- GaAlAs2 (P-4m2) with Se on 1.56% of the As sites (3.4×10²⁰ cm⁻³), ordered alloy, periodic array of neutral dopants, at the undoped r2SCAN lattice, no spin-orbit coupling: TASK on r2SCAN geometries (remark: not checked against measurements) folding-corrected band slope dE/dk at the Fermi surface relative to the undoped band's 0.99, unfolded spectral weight at the Fermi wave vector k_F 89 %, fraction of the band's weight on selenium at the Fermi surface 2.7 %, pre-doping band weight on the replaced atom at E_F 0.6 %
- ordered Ga0.125Al0.875N (Cm, #8), palladium in an interstitial position, alloy with ordered site occupancies, growth conditions best suited to forming the defect, μ_Pd − μ_Pd(elemental) = -1.05 eV: r2SCAN with HSE06 band edges (remark: a lower state may be missing; not converged with the cell's size; not checked against measurements) ΔE_f(q = 0) with the Fermi energy at the VBM 8.13 eV, formation energy ΔE_f with the Fermi level at the center of the bandgap 8.13 eV
- OH-terminated α-cristobalite SiO2(101), 4.9 single SiOH/nm², reaction O-V(NMe2)3* + H2O + H2O → O-V(NMe2)2(OH)* + HNMe2 + H2O (co-reactant's ligand exchange; following O-H* + V(NMe2)4 → O-V(NMe2)3* + HNMe2; the grafted V is bonded to one O of the surface), 1.63 nm² surface cell: ωB97M-V//r2SCAN+rVV10 with a CCSD(T) cluster correction (remark: r2SCAN+rVV10 missed its lab check on barriers; the reference surface isn't in its lowest form; the reference surface relaxed to a lower form) barrier height referenced to the adsorbed state 0.41 eV, E_TS − E(separated reactants) -0.10 eV, barrier for the back reaction of the adsorbed products 1.02 eV, overall energy barrier including desorption (largest rise from any state to a later one) 1.15 eV
- monoclinic HfO2 (P21/c), Ta on Hf's site next to Y on Hf's site, charge -1, spin 1/2, about C1 symmetry: hybrid DFT (HSE06) total spin-up minus spin-down population of the Hf atoms 0.07 electrons, total spin-up minus spin-down population of the O atoms 0.25 electrons, total spin-up minus spin-down population of the Ta atoms 0.68 electrons, total spin-up minus spin-down population of the Y atoms 0.00 electrons